Calculated properties

| compound | symmetry | theory | result |
|---|---|---|---|
| Y5Se7 | C2/m | r²SCAN+rVV10 | DOS at the Fermi level 0.13 per eV per atom |
| Mn3O2F4 | C2/m | r²SCAN+U | m_e* 3.80 m_0 |